DFT results

We ran r2SCAN on Ru₃LuO₉(010) surface (P2₁/m, #11) (top layer 0.5 O (out of LuO₃), then 2 O, from the bulk band edges) and found that its electron affinity χ is 5.8 eV. We ran r2SCAN with HSE06 band edges on a sulfur interstitial in Zn₃TeS₂ (Cc, #9) (at the allowed chemical potentials that minimize its formation energy) (remark: further charges may be stable) and found that its formation energy (E_F = E_g/2) is 2.82 eV.